At the r2SCAN level, rhombohedral Ba<sub>3</sub>BeO<sub>4</sub> (R-3c, no. 167) shows a theoretical density of 5.73 g/cm3, an energy relative to competing phases of -19 meV atom⁻¹ and a cohesive energy per atom of 5.50 eV atom⁻¹.
Experimentally, BAs (zincblende, F-43m) has a density of 5.22 g/cm³ (300 K). According to r2SCAN+rVV10, wurtzite BAs (P6<sub>3</sub>mc, no. 186) has a theoretical density of 5.24 g/cm3, an energy relative to competing phases of 18 meV atom⁻¹ and a cohesive energy per atom of 4.79 eV atom⁻¹.
According to r2SCAN, a (100) slab of orthorhombic Y<sub>5</sub>Ni<sub>10</sub>Al<sub>2</sub> (Imm2, no. 44) (spin-paired calculation) has a surface energy σ of 1.66 J m⁻².
According to r2SCAN, K5Mo4SbO16 (P1) (no spin) has a theoretical density of 3.15 g/cm3 and a cohesive energy per atom of 5.00 eV atom⁻¹.
According to r2SCAN, a (111) slab of orthorhombic NbPtAl (Cmcm, no. 63) has a surface energy σ of 2.21 J m⁻².
According to r2SCAN, a (11-20) slab of rhombohedral Zn<sub>2</sub>Ga<sub>2</sub>O<sub>5</sub> (R3m, no. 160) has a surface energy σ of 1.07 J m⁻².
At the r2SCAN level, tetragonal Ba<sub>12</sub>HfO<sub>8</sub>(O<sub>2</sub>)<sub>6</sub> (I4/mmm, no. 139) shows a calculated bandgap energy of 2.18 eV.
At the r2SCAN level, NaTh2S3 (P-3m1) shows a theoretical density of 6.80 g/cm3, an energy relative to competing phases of 42 meV atom⁻¹, a cohesive energy per atom of 5.59 eV atom⁻¹ and a DOS(E<sub>F</sub>) of 0.55 per eV per atom.
According to r2SCAN+rVV10, monoclinic CaMgSi<sub>2</sub>N<sub>4</sub> (Pc, no. 7) has a magnetic moment per atom of 0.00 μB per atom.
At the r2SCAN level, a (0001) slab of rhombohedral Ho<sub>2</sub>ScOs<sub>7</sub>B<sub>2</sub> (R3m, no. 160) shows a surface energy σ of 2.35 J m⁻².
In the lab, LiSrGaN2 (monoclinic) shows a density of 4.914 g/cm³ (173 K, calculated from X-ray cell). According to r2SCAN, LiSrGaN2 (P-1) has a theoretical density of 4.90 g/cm3, an energy relative to competing phases of 18 meV atom⁻¹ and a cohesive energy per atom of 3.88 eV atom⁻¹.
At the DD-r2SCANH with spin-orbit coupling level, Li2MgZnP2 (I-42d) shows a difference between the lowest direct and fundamental band gaps (E<sub>dir</sub> − E<sub>g</sub>) in DD-r2SCANH of 0.00 eV.